SnF4(001), ligand transfer F* + AlCl2(CH3) → Cl* + AlFCl(CH3), which hands Cl to a top Sn atom (originally bonded to 6 F), 1.65 nm² cell | r2SCAN+rVV10 | Bader charge of the reacting Sn atom at the transition state: 2.72 e | Bader charge of the reacting F atom at the transition state: -0.79 e | Bader charge of the reacting Al atom at the transition state: 2.44 e | Bader charge of the reacting Cl atom at the transition state: -0.54 e